Calculated properties

Calculations on an O atom (bonded to 1 In and 2 Ga; 3.39 Å from the defect) at interstitial H (charge -1; as H on metal; nearest metals Ga at 1.6 Å, Zn at 2.5 Å, Zn at 2.8 Å, Ga at 3.1 Å and Ga at 3.2 Å) in a-InGaZnO4 model prepared by cooling at 270 K/ps with r2SCAN (remark: not checked against measurements; a learned potential made the glass; usually not the lowest form at this charge; without the cell's charged background, about 0.2 eV higher per unit of positive charge; with the core hole its sign may differ) yield an O 1s binding energy shift without final-state effects, relative to the O average in the defect-free film of 0.02 eV and an initial-state O 1s core-level binding energy shift relative to the same atom in the defect-free structure of -0.02 eV.